## CsRbHgSn (Amm2), neutral Sn vacancy (6-fold site), 32-atom cell
HSE06 results
calculated E_LUMO − E_HOMO: 0.000 eV